Simulation summary

compound & space group & case & method & result \\
\hline
Mg2Si2AsP3 & C2 & at 600 K & DFT (r2SCAN) & ω at 50% κph accumulation (100 nm grains) 82 cm⁻¹; ω at 90% κph accumulation (100 nm grains) 206 cm⁻¹ \\
YPt2In & P63/mmc, hexagonal & - & DFT (r2SCAN) & Tc assuming an effective Coulomb repulsion μ* of 0.10 0.78 K; Tc assuming an effective Coulomb repulsion μ* of 0.16 0.16 K \\
Pd3P2Se6S2 & P-3m1 & electrons & HSE06 + spin-orbit coupling & Seebeck coefficient at 900 K and a carrier concentration of 1e+18 cm⁻³ -622 μV/K; Seebeck coefficient at 900 K and a carrier concentration of 1e+19 cm⁻³ -424 μV/K; Seebeck coefficient at 900 K and a carrier concentration of 1e+20 cm⁻³ -237 μV/K; Seebeck coefficient at 900 K and a carrier concentration of 1e+21 cm⁻³ -102 μV/K \\
Cs2Te5 & Cmcm & - & r2SCAN+rVV10 & √⟨u²⟩ per Cartesian component for Cs at 298 K 0.170 Å; √⟨u²⟩ per Cartesian component for Te at 298 K 0.157 Å \\